{"formula": "Hf2VS4Se2", "sg": "Cm, monoclinic", "xc": "PBE+D3(BJ)", "formation energy [eV/atom]": -1.28}
{"formula": "rock-salt KCl", "sg": "Fm-3m", "xc": "DFT-PBEsol", "static dielectric constant": 5.2, "measured": "static permittivity 4.8"}
{"formula": "HfS3", "sg": "P21/m", "case": "I substituting for S (site 1 of 3), under +1.5% of biaxial strain in the (001) plane, 4.17% I", "xc": "PBE+D3(BJ)", "remark": "doubtful", "net spin moment of the cell [μB]": 0.308, "largest spin moment on one atom [μB]": 0.072}
{"formula": "CsCl-type AlPd", "case": "neutral Pd-on-Al antisite defect, supercell of 32 atoms", "xc": "DFT-PBEsol", "mean outward shift of the defect site's first shell of neighbours [Å]": 0.141, "largest shift of a host atom [Å]": 0.141}
{"formula": "Al2Ru", "sg": "Fm-3m", "case": "(110) surface, 8.2 Å film", "xc": "optB88-vdW", "work function [eV]": 4.67}
{"formula": "SnGe4C(11-20) surface", "sg": "P3m1, trigonal", "case": "7.7 Å thick film", "xc": "DFT-PBE", "surface energy [J/m2]": 0.40}
{"formula": "Ni3Fe", "sg": "Pmmn", "case": "(100) surface, 8.0 Å film", "xc": "DFT-r2SCAN", "remark": "doubtful: it includes the strain energy of another functional's geometry", "surface energy [J/m2]": 2.17}
{"formula": "Ru2CoPtAl4(110) surface", "sg": "P4/mmm, tetragonal", "case": "10.5 Å thick film", "xc": "WC", "density of states within about 0.2 eV of the Fermi level [states/eV per atom]": 0.609}
{"formula": "ordered Sn0.5Ge0.25Si0.25O2", "sg": "Pmmm, orthorhombic", "xc": "MACE-MPA-0+D3(BJ) (machine-learned potential)", "volume [Å³/atom]": 10.5}
{"formula": "MoGeSi", "sg": "Cmmm", "xc": "optB88-vdW", "remark": "doubtful: it includes the strain energy of another functional's geometry", "formation energy [eV/atom]": -0.13}
{"formula": "tetragonal scheelite bismuth vanadium tetraoxide(001) surface", "case": "5.8 Å thick film", "xc": "PBE+U", "remark": "doubtful: it includes the strain energy of another functional's geometry", "surface energy [J/m2]": 0.28}
{"formula": "PbSnO2", "sg": "P21/m, monoclinic", "case": "free-standing 2D crystal, 2-layer-thick film", "xc": "DFT-PBE", "electron affinity [eV]": 2.86}